Simulation summary

crystal & space group & method & remark & net magnetic moment [μB/atom] \\
\hline
orthorhombic Lu$_{3}$S$_{4}$ & #65 & r2SCAN & - & 0.0 \\
tetragonal MoMnO$_{4}$ & #82 & r2SCAN+U+rVV10 & - & 0.0 \\
tetragonal ZnBeLi$_{2}$Sb$_{2}$ & #122 & r2SCAN & - & 0.0 \\
monoclinic N$_{2}$S$_{3}$ClF & #4 & r2SCAN+D4 & - & 0.0 \\
CoGeO2(OH)2 & Fdd2 & r2SCAN+U & - & 0.0 \\
monoclinic NiNaO$_{2}$ & #14 & r2SCAN+U & the magnetic order is undecided & 0.0 \\
monoclinic Co$_{2}$Li$_{2}$GeS$_{5}$ & #5 & PBEsol & - & 0.0 \\
Rb2O & Pnma & r2SCAN+rVV10 & - & 0.0 \\
tetragonal MoSrN$_{2}$ & #129 & r2SCAN & - & 0.0 \\
monoclinic GaZnCo$_{2}$Mn$_{4}$ & #5 & r2SCAN & - & 0.0 \\
RbFeVS4 & I-4 & r2SCAN & - & 0.0 \\
monoclinic BaBOF$_{3}$ & #14 & r2SCAN & - & 0.0 \\
ScZr2Sb & P42/mmc & r2SCAN & - & 0.0 \\
orthorhombic PtBaNaP & #62 & PBE & - & 0.0 \\
CsNaO & P63mc & PBE & - & 0.0 \\
cubic Sr$_{3}$PF$_{3}$ & #221 & r2SCAN+rVV10 & - & 0.0 \\